First-principles data

Formula	Space group	Case	Method	Remark	Result
Ti2CoAl5	P4/mmm	-	DFT (PBEsol)	-	density of states within about 0.2 eV of the Fermi level 0.604 states/eV per atom; spin polarisation near the Fermi level -22.70 %; shear modulus (Hill average) 81.42 GPa; Young's modulus (Hill average) 200.7 GPa; elastic constant C11 232.9 GPa; elastic constant C12 56.39 GPa
cubic ZnAg₃	Pm3̄m	-	DFT (PBEsol)	-	density of states within about 0.2 eV of the Fermi level 0.266 states/eV per atom; mean Fermi velocity 11.79 10⁵ m/s; shear modulus (Hill average) 33.80 GPa; Young's modulus (Hill average) 92.45 GPa; elastic constant C11 139.1 GPa; elastic constant C12 104.9 GPa
tetragonal La₂Ir₄GaSi₃	P4̄m2	-	r²SCAN+SOC	-	density of states within about 0.2 eV of the Fermi level 0.534 states/eV per atom
rhombohedral Y₃As₂	R3̄m	-	DFT (r2SCAN)	-	density of states within about 0.2 eV of the Fermi level 0.767 states/eV per atom; shear modulus (Hill average) 24.41 GPa; Young's modulus (Hill average) 64.48 GPa; elastic constant C11 114.2 GPa; elastic constant C12 31.66 GPa; elastic constant C13 33.33 GPa
tetragonal Al₅SiS₄	I4/m	-	rMS-RPBEl	-	density of states within about 0.2 eV of the Fermi level 0.254 states/eV per atom
V4Nb5	I4/mmm	-	GAM	-	density of states within about 0.2 eV of the Fermi level 1.583 states/eV per atom
cubic VCu₃	Pm3̄m	-	DFT (r2SCAN)	-	density of states within about 0.2 eV of the Fermi level 0.538 states/eV per atom; mean Fermi velocity 3.837 10⁵ m/s; spin polarisation near the Fermi level -8.25 %; elastic constant C11 170.1 GPa; elastic constant C12 129.2 GPa; elastic constant C44 77.89 GPa
trigonal Ti₅Mo₄	P3̄m1	+1.2% biaxial strain parallel to (101̄0)	MS-B86bl	-	density of states within about 0.2 eV of the Fermi level 1.161 states/eV per atom
monoclinic Sr₂Mg₂AgAu₃Zn₂	C2	-	v2-sregTM	-	density of states within about 0.2 eV of the Fermi level 0.460 states/eV per atom
BaSrPt2Pb6	Amm2	-	hybrid DFT (HSE06)	-	density of states within about 0.2 eV of the Fermi level 0.374 states/eV per atom
tetragonal BaVO₂H	P4/mmm	-	SCAN+rVV10	-	density of states within about 0.2 eV of the Fermi level 0.297 states/eV per atom; spin polarisation near the Fermi level 100 %; largest spin moment on one atom 1.807 μB
trigonal Ag₂CuIn	P3m1	-	WC	doubtful	density of states within about 0.2 eV of the Fermi level 0.269 states/eV per atom
orthorhombic In₂B₂N₃Sb	Imm2	-	AM05	-	density of states within about 0.2 eV of the Fermi level 0.185 states/eV per atom
Sr	Im-3m	+1.5% biaxial strain in the (111) plane	optB88-vdW	-	density of states within about 0.2 eV of the Fermi level 1.106 states/eV per atom; mean Fermi velocity 2.908 10⁵ m/s; energy relative to the unstrained cell 2.381 meV/atom; mean in-plane stress, positive in tension 0.477 GPa
monoclinic Mn₂Fe₂Co₃	Cm	-	DFT (r2SCAN)	-	density of states within about 0.2 eV of the Fermi level 0.585 states/eV per atom; spin polarisation near the Fermi level -50.60 %; largest spin moment on one atom 3.495 μB
Ba2CuO2ClBr	I4mm	on the lattice of Sr2CuO2ClBr	DFT (PBEsol)	-	density of states within about 0.2 eV of the Fermi level 0.115 states/eV per atom
Ge7C	P-43m	-	DFT (PBEsol)	-	density of states within about 0.2 eV of the Fermi level 0.099 states/eV per atom; shear modulus (Hill average) 48.82 GPa; Young's modulus (Hill average) 122.5 GPa; elastic constant C11 132.0 GPa; elastic constant C12 58.84 GPa; elastic constant C44 59.23 GPa
ScCoTiSi2	C2/m	+3% biaxial strain in the (100) plane	DFT (PBEsol)	-	density of states within about 0.2 eV of the Fermi level 0.693 states/eV per atom; energy relative to the unstrained cell 21.56 meV/atom; mean in-plane stress, positive in tension 7.671 GPa
Sn4CSi3	Amm2	-1% biaxial strain in the (001) plane	DFT (LDA)	-	density of states within about 0.2 eV of the Fermi level 0.092 states/eV per atom
trigonal Ru₃Co₄Sn₂	P3̄m1	keeping the Fe₃Co₄Sn₂ lattice	DFT (PBEsol)	-	density of states within about 0.2 eV of the Fermi level 1.196 states/eV per atom; spin polarisation near the Fermi level -16.12 %; largest spin moment on one atom 1.092 μB
rhombohedral Ir₃InB	R3̄m	-	DFT (PBEsol)	-	density of states within about 0.2 eV of the Fermi level 0.620 states/eV per atom
rhombohedral In₄GaP₄Bi	R3m	-1% biaxial strain parallel to (0001)	DFT (r2SCAN)	-	density of states within about 0.2 eV of the Fermi level 0.120 states/eV per atom; energy relative to the unstrained cell 2.093 meV/atom; mean in-plane stress, positive in tension -1.150 GPa
trigonal RuRh₂Al₃	P3̄m1	keeping the RuNi₂Al₃ lattice	rev-vdW-DF2	-	density of states within about 0.2 eV of the Fermi level 0.179 states/eV per atom
A15 V₃Pt	Pm3̄n	-3% strain applied along the [111] axis	DFT (LDA)	-	density of states within about 0.2 eV of the Fermi level 1.425 states/eV per atom